Compound  Space group  Functional  Result
trigonal Mn₈VHf₃  P3m1, no. 156  r2SCAN meta-GGA  magnetic moment per atom 0.00 μB/atom
monoclinic AgPt₂Mg₈  C2/m, no. 12  r2SCAN meta-GGA  interband imaginary permittivity ε″ at 3 eV 4.3; interband imaginary permittivity ε″ at 5 eV 2.6